PBEsol ΔSCF on HSE06 geometries gives a Ge atom (bonded to 3 Si at 2.43 to 2.65 Å and 1 Ge at 2.46 Å; 2.0 Å from the defect's centre; 5.8 Å into the Si0.75Ge0.25 from the interface) at a Si vacancy (charge -1; spin moment 1 μB; 4.8 Å into the Si0.75Ge0.25 from the interface) in a stack of Si0.75Ge0.25(001)/SiO2 heterostructure with the Si0.75Ge0.25 epitaxially strained to Si (remark: atoms' shifts narrowly missed their lab check; one small model of the interface; the alloy is an ordered stand-in; not converged with the cell's size) an initial-state part of the Ge 2p shift (relative to the same atom without the defect) of -0.22 eV.

ωB97M-V/SMD//B3LYP-D4 gives the third intermediate in the aqueous cleavage of the Si-N bond of Si(NH2)2(OH)-NHSiH3 (a cluster model of silicon nitride) by HF2⁻ with NH4⁺ (3 further explicit waters, etchant at 1 mol/L, its parts already together, associative path; at this point: adduct) a Si-N Wiberg bond order (bond to the leaving group) of 0.61, an intrinsic atomic orbital charge on the central Si of 1.83 e and an intrinsic atomic orbital charge on the leaving N of -1.17 e.

r2SCAN+rVV10 gives layered hexagonal phase of GaN with silicon on 6.25% of the cation sites and a compensating cation-vacancy concentration of 2.08% of those sites, constrained to stay flat (cell and ions relaxed to zero stress, single Ga44Si3N48 SQS cell) (remark: not checked against measurements) an energy relative to the wurtzite phase of 459.8 meV per formula unit.

ωB97X-D3(BJ) predicts that gaseous AlCl(OH)⁻ (singlet, anion of: chloro(hydroxo)aluminium) has a Al-Cl distance of 2.346 Å, a Al-O distance of 1.772 Å and a Cl-Al-O angle of 96 degrees.

r2SCAN+rVV10 predicts that MoOCl4 adsorbed on a full inhibitor layer of acetic acid (bound by AcOH → C2H3O2* + ½ H2; 5.6 per nm²), less one molecule per cell, on TiN (100), bare (1.78 nm² supercell) (remark: not checked against measurements) has a molecular adsorption energy (negative if bound) of -4.09 eV.

ωB97M-V//r2SCAN+rVV10 gives the reaction N-H* + MoCp2H2 → N-MoH2(C5H5)* + CpH (MoCp2H2 = bis(cyclopentadienyl)dihydridomolybdenum) on amorphous Si3N4 with 4.3×10¹⁴ cm⁻² NH2 and 4.3×10¹⁴ cm⁻² NH (1.16 nm² supercell) (remark: r2SCAN+rVV10 missed its lab check on barriers; its edge-sharing tetrahedra may be unusually reactive; one patch of a glass that a learned potential made; the slab has a lower form) an activation barrier (from the adsorbed state) of 2.75 eV and a transition-state energy (relative to the separated reactants) of 1.79 eV.

RPBE//rev-vdW-DF2 gives the fragmentation of surface-bound MoO(HCl)NCl3 into surface-bound MoONCl3 and HCl on the (001) face of beta-Mo2N terminated by molybdenum and nitrogen (remark: this method puts whole depositions too far uphill) a reaction energy (each species adsorbed separately) of -0.06 eV.

TASK on r2SCAN geometries gives GaN:Mg (P6₃mc) with [Mg] = 9.2×10²⁰ cm⁻³ (2.08% of Ga sites) (periodic neutral impurities, r2SCAN lattice of the undoped host, spin-orbit coupling neglected) (remark: the same calculation in HSE06 missed its lab check) a theoretical change in the band gap (undoped host with as many holes in jellium) of 0.028 eV, a rise of the absorption edge (undoped host with as many holes in jellium) of 0.263 eV, an optical effective mass (undoped host with as many holes in jellium) of 1.41 m_e and a unscreened plasma energy (undoped host with as many holes in jellium) of 0.945 eV.

HSE06 at r2SCAN's lattice predicts that the H_i–N_O pair in zircon-type hafnium(IV) silicate (C1 geometry, q = 0) has a bond length H-N (at the defect) of 1.024 Å and a distance H···O (to the nearest acceptor that the defect's H faces) of 2.12 Å.

TASK predicts that substitutional tin (Sn_Ga) near the interface in an amorphous HfO2-on-InGaZnO4 stack, both layers amorphous (z = 3.3 Å into a-InGaZnO4 (z = 0 at interface 1), bonding neighbors: 4 O) (remark: one site in one model; shallow levels aren't counted; includes a wider rearrangement of the stack) has a stable charge across the gap of amorphous InGaZnO4 of 1 e.

r2SCAN+rVV10//rev-vdW-DF2 predicts that the SiF4 adsorbate on Ir(211) (remark: the same calculation in rev-vdW-DF2 missed its lab check) has an adsorption energy (negative if bound) of -0.38 eV and a formation energy (against HF(g), SiH4(g) and H2(g)) of -5.91 eV.

scalar-relativistic r2SCAN gives the Cl–Br pair (neutral atoms, isolated) (lowest-energy electronic solution found, vs. two non-interacting atoms) (remark: not checked against measurements) an interaction energy (1.1 Å apart) of 72.34 eV, an interaction energy (1.2 Å apart) of 45.60 eV, an interaction energy (1.3 Å apart) of 27.92 eV, an interaction energy (1.4 Å apart) of 16.39 eV, an interaction energy (1.5 Å apart) of 8.938 eV and an interaction energy (1.6 Å apart) of 4.180 eV.